The (10-10) facet of intermetallic Ca4Pt3Ag (R-3m) (5.7 Å film) was studied in DFT-HSE06 (remark: doubtful: the cells may differ in a second way, such as a distortion that only some of them made, so their differences needn't come from the stated change), where its work function φ equals 2.84 eV. Within DFT-PBEsol, a Br-for-O substitution (site 3 of 4) in strontium bismuth oxide (SrBi2O4) (C2/m) (1 in 16) (remark: doubtful: it includes the strain energy of another functional's geometry) is found to have a ΔE_sub of 1.80 eV. Within DFT-r2SCAN, a Pb-for-Ti substitution (site 1 of 7) in WTi7C6N2 (Pm) (1 in 14) is found to have a N(E) within ~0.4 eV of EF of 0.297 states/eV per atom. An In-for-Cd substitution in magnesium cadmium zinc oxide (Mg2CdZn2O5) (C2) (1 in 4) was studied in DFT-HSE06, where its theoretical widest band gap in the vicinity of the Fermi level equals 2.626 eV and its theoretical E_gap (HOMO-LUMO) equals 0.000 eV. Within DFT-PBEsol, S substituting for P (next to 6 Nb) in Ta3Nb5As3P5 (P1) (1 in 10) is found to have a ΔE_sub of -0.22 eV. calcium platinum hydride (CaPtH4) (Immm) was studied in DFT-r2SCAN, where its hole conductivity effective mass (directional harmonic mean) equals 0.743 mₑ. MgIn2Po4 (I-42m) was studied in HISS, where its electron effective mass m* equals 0.07 mₑ. P substituting for N (next to 1 Li, 1 Nb and 4 Sc) in LiSc2NbN4 (Fmm2) (1 in 16) was studied in DFT-HSE06, where its theoretical widest band gap in the vicinity of the Fermi level equals 1.662 eV and its theoretical E_gap (HOMO-LUMO) equals 1.662 eV.